DFT results

crystal, space group, functional, atomic volume [Å3/atom]
NiCu2V, I-4m2, SevenNet-l3i5 (machine-learned potential), 11.8
Bi2NiRb2, Cmcm, r²SCAN, 36.1
Sn3GeSi2, Cm, r²SCAN, 27.5
CuLiNa10As4, P2/m, PET-MAD-S 1.6 (machine-learned potential), 22.9
Ir4ZrHf, F-43m, HSE, 16.5
Al4NiLa2Ge2, I4/mmm, GGA-PBEsol, 19.7
Sc6FeCoAg4, Amm2, HSE, 18.4
Zn3Ni4Ge, I4/mmm, MACE-MPA-0 (machine-learned potential), 12.2
Sn6Au3Pd, P21/c, GGA-PBEsol, 22.5
SrAg2AuGa4, I4/mmm, MACE-MPA-0 (machine-learned potential), 21.8
W5MoNi2, P-4m2, EAM (force field), 15.5
Ir2AlGaO8, Imm2, MACE-MPA-0 (machine-learned potential), 10.4
SnTiMg2Cu4S2Te6, Cm, r²SCAN, 26.7
RhCuSe4, P2/m, GGA-PBEsol, 19.4
ZnRhF6, R-3, r²SCAN, 12.2
SrGe2O5, P-1, GGA-PBEsol, 12.0